Q: What does HSE06 give for CaLaPtSi [Pm, #6]?
A: The DOS near EF (about ±0.4 eV) is 0.543 states/eV per atom.

Q: What does LDA give for Mo3S4Se2TaTe2 [Cm, #8]?
A: The DOS near EF (about ±0.4 eV) is 0.316 states/eV per atom.